Computed values

Q: What does r²SCAN give for a Zn atom (neighbours O at 1.93, 1.96 and 1.96 Å; H at 1.84 Å; nearest metal In at 3.09 Å; 1.84 Å from the defect) at an O vacancy holding one H (charge +1; as H on metal; the missing O was bonded to 1 In and 3 Zn; nearest metals In at 1.8 Å, Zn at 2.1 Å, Zn at 2.2 Å, Zn at 2.2 Å and In at 3.3 Å) in indium zinc oxide (amorphous, 1 In per 3 Zn) (remark: not checked against measurements; a learned potential made the glass; without the cell's charged background, about 0.2 eV higher per unit of positive charge; with the core hole its sign may differ)?
A: The initial-state contribution to the Zn 1s binding energy shift from the average over Zn atoms in the defect-free film is 0.53 eV and the Zn 1s binding energy shift in the initial-state approximation, relative to the same atom without the defect is 0.68 eV.

Q: What does r²SCAN give for a Zn atom (bonded to 4 O; 3.87 Å from the defect) at an O vacancy holding one H (charge -1; as H on metal; the missing O was bonded to 2 Ga and 1 Zn; nearest metals Ga at 1.9 Å, Zn at 2.1 Å, Ga at 2.6 Å, Zn at 3.0 Å and Zn at 3.1 Å) in gallium zinc oxide (amorphous, 1 Ga per 1 Zn) (remark: not checked against measurements; a learned potential made the glass; metals trap two of the electrons; without the cell's charged background, about 0.2 eV higher per unit of positive charge; with the core hole its sign may differ)?
A: The initial-state contribution to the Zn 1s binding energy shift from the average over Zn atoms in the defect-free film is 0.35 eV and the Zn 1s binding energy shift in the initial-state approximation, relative to the same atom without the defect is -0.06 eV.

Task: estimate the r²SCAN result for a Zn atom (bonded to 4 O; to 3 O without the defect; 2.51 Å from the defect) at an O vacancy holding one H (charge -1; as H on metal; the missing O was bonded to 3 Ga; nearest metals Ga at 1.5 Å, Ga at 1.9 Å, Ga at 2.0 Å, Zn at 2.5 Å and Zn at 3.4 Å) in gallium zinc oxide (amorphous, 1 Ga per 2 Zn) (remark: not checked against measurements; a learned potential made the glass; it may ionize in a larger cell; metals trap two of the electrons, and in HSE06 such forms are almost never as stable as charge +1; without the cell's charged background, about 0.2 eV higher per unit of positive charge; with the core hole its sign may differ).
Answer: initial-state contribution to the Zn 1s binding energy shift from the average over Zn atoms in the defect-free film 0.23 eV and Zn 1s binding energy shift in the initial-state approximation, relative to the same atom without the defect -0.35 eV

Task: estimate the r²SCAN result for a Zn atom (bonded to 4 O; 2.22 Å from the defect) at interstitial H (charge +1; as a hydroxyl; nearest metals Zn at 2.2 Å, Zn at 2.4 Å, Zn at 2.4 Å, Zn at 2.5 Å and Zn at 3.2 Å) in amorphous 2:1:3 indium-gallium-zinc oxide (remark: not checked against measurements; a learned potential made the glass; includes a lasting rearrangement of the glass; without the cell's charged background, about 0.2 eV higher per unit of positive charge; with the core hole its sign may differ).
Answer: initial-state contribution to the Zn 1s binding energy shift from the average over Zn atoms in the defect-free film 0.22 eV and Zn 1s binding energy shift in the initial-state approximation, relative to the same atom without the defect 0.15 eV

Task: estimate the r²SCAN result for a Zn atom (bonded to 4 O; 3.49 Å from the defect) at an O vacancy holding two H (charge 0; as two H on metals; the missing O was bonded to 1 Ga and 3 Zn; nearest metals Zn at 1.6 Å, Ga at 2.0 Å, Zn at 2.2 Å, Zn at 2.3 Å and Ga at 3.3 Å) in gallium zinc oxide (amorphous, 1 Ga per 5 Zn) (remark: not checked against measurements; a learned potential made the glass; with the core hole its sign may differ).
Answer: initial-state contribution to the Zn 1s binding energy shift from the average over Zn atoms in the defect-free film 0.05 eV and Zn 1s binding energy shift in the initial-state approximation, relative to the same atom without the defect -0.12 eV

Q: What does r²SCAN give for a Zn atom (bonded to 3 O; 3.17 Å from the defect) at an O vacancy with one H 2.2 Å away (charge -1; as H on metal; the missing O was bonded to 3 Ga; the metals nearest to the vacant site are Ga at 1.6 Å, Ga at 1.6 Å, Ga at 2.5 Å, Ga at 3.2 Å and Ga at 3.3 Å) in amorphous 1:3:2 indium-gallium-zinc oxide (remark: not checked against measurements; a learned potential made the glass; metals trap two of the electrons, and in HSE06 such forms are almost never as stable as charge +1; without the cell's charged background, about 0.2 eV higher per unit of positive charge; with the core hole its sign may differ)?
A: The initial-state contribution to the Zn 1s binding energy shift from the average over Zn atoms in the defect-free film is 0.46 eV and the Zn 1s binding energy shift in the initial-state approximation, relative to the same atom without the defect is -0.08 eV.

Q: What does r²SCAN give for a Zn atom (bonded to 4 O; 2.64 Å from the defect) at an O vacancy holding two H (charge 0; as two H on metals; the missing O was bonded to 1 In and 2 Zn; nearest metals Zn at 2.0 Å, In at 2.1 Å, Zn at 2.3 Å, In at 3.4 Å and In at 3.4 Å) in indium zinc oxide (amorphous, 2 In per 1 Zn) (remark: not checked against measurements; a learned potential made the glass; with the core hole its sign may differ)?
A: The initial-state contribution to the Zn 1s binding energy shift from the average over Zn atoms in the defect-free film is 0.00 eV and the Zn 1s binding energy shift in the initial-state approximation, relative to the same atom without the defect is -0.30 eV.

Q: What does r²SCAN give for a Zn atom (bonded to 4 O; 3.67 Å from the defect) at an O vacancy (charge +2; the missing O was bonded to 4 Zn; nearest metals Zn at 2.0 Å, Zn at 2.4 Å, Zn at 2.8 Å, Zn at 2.8 Å and Zn at 3.1 Å) in indium zinc oxide (amorphous, 1 In per 2 Zn) (remark: not checked against measurements; a learned potential made the glass; includes a lasting rearrangement of the glass; without the cell's charged background, about 0.2 eV higher per unit of positive charge; with the core hole its sign may differ)?
A: The initial-state contribution to the Zn 1s binding energy shift from the average over Zn atoms in the defect-free film is 0.03 eV and the Zn 1s binding energy shift in the initial-state approximation, relative to the same atom without the defect is 0.21 eV.

Q: What does r²SCAN give for a Zn atom (with a share of the trapped electrons; neighbours O at 1.93, 1.98 and 2.07 Å; nearest metal Zn at 2.43 Å; 1.5 Å from the defect) at an O vacancy (charge 0; the missing O was bonded to 1 In and 3 Zn; nearest metals Zn at 1.3 Å, Zn at 1.5 Å, Zn at 2.1 Å, In at 2.6 Å and In at 3.4 Å) in amorphous In-Zn oxide (In:Zn = 1:5) (remark: not checked against measurements; a learned potential made the glass; includes a lasting rearrangement of the glass; with the core hole its sign may differ)?
A: The initial-state contribution to the Zn 1s binding energy shift from the average over Zn atoms in the defect-free film is 0.50 eV and the Zn 1s binding energy shift in the initial-state approximation, relative to the same atom without the defect is 0.74 eV.

Task: estimate the r²SCAN result for a Zn atom (bonded to 4 O; 3.33 Å from the defect) at an O vacancy (charge +2; the missing O was bonded to 2 Ga and 1 Zn; nearest metals Ga at 1.6 Å, Ga at 2.0 Å, Zn at 2.4 Å, Ga at 3.3 Å and Zn at 3.3 Å) in amorphous 1:3:6 indium-gallium-zinc oxide (remark: not checked against measurements; a learned potential made the glass; includes a lasting rearrangement of the glass; without the cell's charged background, about 0.2 eV higher per unit of positive charge; with the core hole its sign may differ).
Answer: initial-state contribution to the Zn 1s binding energy shift from the average over Zn atoms in the defect-free film 0.31 eV and Zn 1s binding energy shift in the initial-state approximation, relative to the same atom without the defect 0.53 eV